First-principles data

Pb$_{3}$Se$_{4}$Sn [R$\bar{3}$m, #166], biaxially strained by -1% in the (0001) plane | GFN1-xTB (tight binding) | lowest optical-branch frequency at the BZ center (negative for an imaginary mode) 23.40 cm⁻¹